DFT results

Formula & Space group & Case & Method & Remark & Result & observed \\
\hline
Ru$_{2}$C & Pnnm & - & AM05 & - & cell volume per atom 11 Å³/atom & - \\
Pb$_{2}$Sn$_{2}$CGe$_{3}$ & Pmm2 & - & PBEsol & without LO-TO splitting & highest phonon wavenumber at q = 0 (without LO–TO splitting) 391 cm-1 & - \\
Li$_{2}$NaKTe$_{2}$ & P4mm & - & PBEsol & - & Debye temperature from elastic constants 208.2 K & - \\
SrRh2P2 & P3221 & - & HSE12s & - & computed energy gap 0.5 eV & - \\
CuAgHgI4 & I-4 & - & PBEsol & - & incompressibility 16 GPa & - \\
Pb$_{3}$SnIn$_{4}$ & C222 & - & HISS & - & computed energy gap 0.0 eV & - \\
Mg$_{2}$AsN$_{3}$ & Cmc2$_{1}$ & - & LDA & doubtful: it includes the strain energy of another functional's geometry & formation energy per atom -0.9 eV atom⁻¹ & - \\
Pb$_{2}$Co & I4/mcm & - & LDA & - & formation energy per atom 0.2 eV atom⁻¹ & - \\
Al$_{2}$Au$_{2}$Se$_{3}$Te & C2 & - & AM05 & - & computed direct gap E$_{g}$,dir 1.033 eV & - \\
SnHf$_{3}$ & Pm$\bar{3}$n & - & optB88-vdW & - & formation energy per atom -0.2 eV atom⁻¹ & - \\
Cs2LiAlF6 & P-3m1 & on the lattice of Cs2LiRhF6 & r²SCAN+D3(BJ) & - & static relative permittivity 8 & - \\
beryllium oxide (BeO) & P6$_{3}$/m & - & r2SCAN & without LO-TO splitting & highest phonon wavenumber at q = 0 (without LO–TO splitting) 1058 cm-1 & BeO (bromellite, P63mc): highest zone-centre phonon = 1097 cm⁻¹ (Raman) \\
Nb$_{2}$CN & Pmmn & - & r²SCAN+SOC & - & density of electronic states g(E) within roughly 0.2 eV on either side of the Fermi level 0.388 states/eV per atom & - \\
Nb$_{3}$Ta$_{3}$As$_{3}$Sb$_{2}$P & C2 & biaxially strained by -0.75% in the (001) plane & BEEF-vdW & - & cell volume per atom 18 Å³/atom & - \\
Au$_{2}$MgSrSi$_{2}$ & P$\bar{3}$m1 & - & PBEsol & - & lowest q = 0 optical phonon frequency ν$_{opt}$ (minus sign if imaginary) 60.13 cm-1 & - \\
ZnHg$_{5}$Se$_{2}$Te$_{4}$ & P3m1 & - & MACE-MPA-0 (machine-learned potential) & - & formation energy per atom -0.2 eV atom⁻¹ & - \\